First-principles data

r²SCAN run on tantalum chromium zinc nitride (Ta₂Cr₄Zn₃N₃) (C2/c) finished: electrons per atom (filled shells, N 2p) = 4.2, band centre from the Fermi level (filled shells, N 2p) = -6.49 eV
r²SCAN run on ScNiRuP2 (I-4m2) finished: electrons per atom (filled shells, Sc 3d) = 2.0, band centre from the Fermi level (filled shells, Sc 3d) = -2.78 eV, electrons per atom (filled shells, Ni 3d) = 8.9, band centre from the Fermi level (filled shells, Ni 3d) = -2.81 eV, electrons per atom (filled shells, Ru 4d) = 7.6, band centre from the Fermi level (filled shells, Ru 4d) = -3.44 eV
r²SCAN run on K3Yb(SO4)3 (Cc) finished: electrons per atom (filled shells, K 3p) = 6.0, band centre from the valence band top (filled shells, K 3p) = -10.98 eV, electrons per atom (filled shells, Yb 5d) = 1.2, band centre from the valence band top (filled shells, Yb 5d) = -4.29 eV, electrons per atom (filled shells, Yb 4f) = 13, band centre from the valence band top (filled shells, Yb 4f) = -1.32 eV
r²SCAN run on nickel gallium sulfide (NiGa₂S₄) (C2) finished: electrons per atom (filled shells, Ni 3d) = 8.4, band centre from the valence band top (filled shells, Ni 3d) = -2.66 eV, electrons per atom (filled shells, Ga 4s) = 1.0, band centre from the valence band top (filled shells, Ga 4s) = -8.02 eV, electrons per atom (filled shells, Ga 4p) = 1.7, electrons per atom (filled shells, S 3p) = 4.6
r2SCAN+rVV10 run on lead tin selenide (PbSn₂Se₃) (P3̄m1) finished: electrons per atom (filled shells, Pb 6s) = 1.9, band centre from the Fermi level (filled shells, Pb 6s) = -8.24 eV, electrons per atom (filled shells, Pb 6p) = 1.7, electrons per atom (filled shells, Sn 5s) = 1.9, band centre from the Fermi level (filled shells, Sn 5s) = -6.31 eV, electrons per atom (filled shells, Sn 5p) = 1.7
r²SCAN run on barium copper fluoride (BaCu₂F₈) (C2) finished: electrons per atom (filled shells, Ba 5p) = 6.0, band centre from the valence band top (filled shells, Ba 5p) = -9.14 eV, electrons per atom (filled shells, Cu 3d) = 8.8, band centre from the valence band top (filled shells, Cu 3d) = -2.24 eV, electrons per atom (filled shells, F 2p) = 5.6, band centre from the valence band top (filled shells, F 2p) = -2.29 eV
r²SCAN run on Ca₂In₇Sn₂ intermetallic (C2/m) finished: electrons per atom (filled shells, In 5s) = 1.3, band centre from the Fermi level (filled shells, In 5s) = -5.02 eV, electrons per atom (filled shells, In 5p) = 1.9, band centre from the Fermi level (filled shells, In 5p) = -3.35 eV, electrons per atom (filled shells, Sn 5s) = 1.6, band centre from the Fermi level (filled shells, Sn 5s) = -6.93 eV
r²SCAN run on CaBi2PtO6 (R3) finished: electrons per atom (filled shells, O 2p) = 5.0, band centre from the valence band top (filled shells, O 2p) = -3.37 eV
r²SCAN run on K₂Hf(IO₃)₆ (R3̄) finished: electrons per atom (filled shells, O 2p) = 4.9, band centre from the valence band top (filled shells, O 2p) = -2.22 eV
r²SCAN run on strontium copper bismuth arsenide (Sr₂Cu₄BiAs₃) (P4̄m2) finished: electrons per atom (filled shells, As 4s) = 1.8, band centre from the Fermi level (filled shells, As 4s) = -11.12 eV, electrons per atom (filled shells, As 4p) = 4.3, band centre from the Fermi level (filled shells, As 4p) = -3.28 eV
r²SCAN run on gallium hafnium fluoride (Ga₂HfF₆) (P4₂/mnm) finished: electrons per atom (filled shells, F 2p) = 5.6, band centre from the valence band top (filled shells, F 2p) = -4.24 eV
r²SCAN run on radium actinium bismuth oxide (Ra₂AcBiO₆) (R3̄) finished: electrons per atom (filled shells, Ac 5f) = 0.6, band centre from the valence band top (filled shells, Ac 5f) = -1.61 eV, electrons per atom (filled shells, O 2p) = 5.0, band centre from the valence band top (filled shells, O 2p) = -1.31 eV
r²SCAN run on Ti₄Ni₂Pt₃ intermetallic (C2/m) finished: electrons per atom (filled shells, Ti 3d) = 2.9, band centre from the Fermi level (filled shells, Ti 3d) = -2.24 eV, electrons per atom (filled shells, Ni 3d) = 8.8, band centre from the Fermi level (filled shells, Ni 3d) = -2.03 eV, electrons per atom (filled shells, Pt 5d) = 8.9, band centre from the Fermi level (filled shells, Pt 5d) = -4.21 eV
r²SCAN run on AcPd4Al (Cmmm) finished: electrons per atom (filled shells, Ac 6d) = 2.0, band centre from the Fermi level (filled shells, Ac 6d) = -3.14 eV, electrons per atom (filled shells, Ac 5f) = 0.5, band centre from the Fermi level (filled shells, Ac 5f) = -2.91 eV, electrons per atom (filled shells, Pd 4d) = 9.3, band centre from the Fermi level (filled shells, Pd 4d) = -3.11 eV
r²SCAN run on LaCoRu (Imma) finished: electrons per atom (filled shells, La 5d) = 2.4, band centre from the Fermi level (filled shells, La 5d) = -2.57 eV, electrons per atom (filled shells, La 4f) = 0.3, band centre from the Fermi level (filled shells, La 4f) = -1.73 eV, electrons per atom (filled shells, Co 3d) = 7.7, band centre from the Fermi level (filled shells, Co 3d) = -2.43 eV
r²SCAN run on GdY₂Mg₃ZnTl₂ (Amm2) finished: electrons per atom (filled shells, Zn 3d) = 10, band centre from the Fermi level (filled shells, Zn 3d) = -7.19 eV, electrons per atom (filled shells, Tl 6s) = 1.4, band centre from the Fermi level (filled shells, Tl 6s) = -7.05 eV, electrons per atom (filled shells, Tl 6p) = 3.0, band centre from the Fermi level (filled shells, Tl 6p) = -1.63 eV
r²SCAN run on YCo₄Ga₈ intermetallic (I4/mmm) finished: electrons per atom (filled shells, Ga 4p) = 2.2, band centre from the Fermi level (filled shells, Ga 4p) = -4.31 eV
r²SCAN run on Ti3Ni (Pm-3n) finished: electrons per atom (filled shells, Ti 3d) = 3.0, band centre from the Fermi level (filled shells, Ti 3d) = -1.31 eV, electrons per atom (filled shells, Ni 3d) = 8.8, band centre from the Fermi level (filled shells, Ni 3d) = -2.19 eV
r2SCAN+rVV10 run on TlAgZrTeSeS (P2₁/m) finished: electrons per atom (filled shells, Te 5s) = 1.8, band centre from the Fermi level (filled shells, Te 5s) = -11.61 eV, electrons per atom (filled shells, Te 5p) = 4.5, band centre from the Fermi level (filled shells, Te 5p) = -2.93 eV, electrons per atom (filled shells, Se 4p) = 4.6, band centre from the Fermi level (filled shells, Se 4p) = -3.51 eV
r²SCAN run on Zr₃CBi (Cmmm) finished: electrons per atom (filled shells, Bi 6p) = 3.7, band centre from the Fermi level (filled shells, Bi 6p) = -3.42 eV
r²SCAN run on EuPdSn (Pnma) finished: electrons per atom (filled shells, Eu 5d) = 1.7, band centre from the Fermi level (filled shells, Eu 5d) = -2.74 eV, electrons per atom (filled shells, Eu 4f) = 6.8, band centre from the Fermi level (filled shells, Eu 4f) = -0.37 eV, electrons per atom (filled shells, Pd 4d) = 9.3, band centre from the Fermi level (filled shells, Pd 4d) = -3.19 eV
r²SCAN run on lutetium rhodium tin silicide (Lu₃Rh₉Sn₃Si₂) (P6̄2m) finished: electrons per atom (filled shells, Sn 5s) = 1.3, band centre from the Fermi level (filled shells, Sn 5s) = -8.64 eV, electrons per atom (filled shells, Sn 5p) = 2.6, band centre from the Fermi level (filled shells, Sn 5p) = -3.96 eV, electrons per atom (filled shells, Si 3p) = 2.7, band centre from the Fermi level (filled shells, Si 3p) = -4.70 eV
r²SCAN run on Ca₂IrPd₃Sn₄ intermetallic (P4̄m2) finished: electrons per atom (filled shells, Sn 5p) = 3.0, band centre from the Fermi level (filled shells, Sn 5p) = -3.20 eV
r²SCAN run on lanthanum yttrium tin carbide (LaY₂SnC) (P4/mmm) finished: electrons per atom (filled shells, Sn 5p) = 3.1, band centre from the Fermi level (filled shells, Sn 5p) = -2.20 eV, electrons per atom (filled shells, C 2p) = 3.3, band centre from the Fermi level (filled shells, C 2p) = -2.31 eV